Zn₂PN₃ (space group Cmc2₁, orthorhombic), (010) face
functional: r2SCAN
γ_surf: 1.6 J/m2